1. Rb2TlInBr4 (rubidium thallium indium bromide) (P2/m): r2SCAN+rVV10 splitting of the top two valence bands 0.61 eV
2. C15H15N5O4 (P-1): r2SCAN+rVV10 splitting of the top two valence bands 0.00 eV
3. Cs2Pb2Br5F (Amm2): r2SCAN+rVV10 splitting of the top two valence bands 0.97 eV
4. Na6Si2S7 (C2/c): DFT (r2SCAN) splitting of the top two valence bands 0.00 eV
5. KAgZrTe3 (potassium silver zirconium telluride) (P21/m): r2SCAN+rVV10 splitting of the top two valence bands 0.22 eV
6. C16H11BrO (Pc): r2SCAN+rVV10 splitting of the top two valence bands 0.00 eV
7. C6H14ClNO5 (P21): r2SCAN+rVV10 splitting of the top two valence bands 0.00 eV
8. SiO2 (Cc): DFT (r2SCAN) splitting of the top two valence bands 0.04 eV
9. frohbergite (FeTe2): DFT (r2SCAN) splitting of the top two valence bands 0.61 eV
10. AuOF (R-3): DFT (r2SCAN) splitting of the top two valence bands 0.00 eV
11. C11H11N9O3 (P-1): r2SCAN+rVV10 splitting of the top two valence bands 0.00 eV
12. Sr3GeO (Pnma): r2SCAN+rVV10 splitting of the top two valence bands 0.00 eV
13. C16H16O5S (P-1): r2SCAN+rVV10 splitting of the top two valence bands 0.00 eV
14. RbICl6 (C2/c): r2SCAN+rVV10 splitting of the top two valence bands 0.16 eV
15. BaLaInSe4 (P21/m): r2SCAN+rVV10 splitting of the top two valence bands 0.20 eV
16. DyScO2Se (P21/m): DFT (r2SCAN) splitting of the top two valence bands 0.28 eV
17. AgBiOS (P4/nmm): DFT (r2SCAN) splitting of the top two valence bands 0.58 eV
18. BaCdGa4O8 (Imm2): DFT (r2SCAN) splitting of the top two valence bands 0.04 eV
19. DyBi2O4Br (P4/mmm): DFT (r2SCAN) splitting of the top two valence bands 0.70 eV
20. Ba6Sc2Al4O15 (barium scandium aluminum oxide) (P2/c): DFT (r2SCAN) splitting of the top two valence bands 0.00 eV
21. CaSiF6 (Fm-3m): DFT (r2SCAN) splitting of the top two valence bands 0.00 eV
22. Cs6Au2H3Cl (C2/m): r2SCAN+rVV10 splitting of the top two valence bands 1.25 eV
23. Rb2Tl3GaBr6 (rubidium thallium gallium bromide) (C2/m): r2SCAN+rVV10 splitting of the top two valence bands 0.61 eV
24. Sr2ZnSnS5 (strontium zinc tin sulfide) (Cmc21): DFT (r2SCAN) splitting of the top two valence bands 0.05 eV